According to r2SCAN+D4, Bi6Po2Se3Te4 in C2/m has a ρ of 7.96 g/cm³.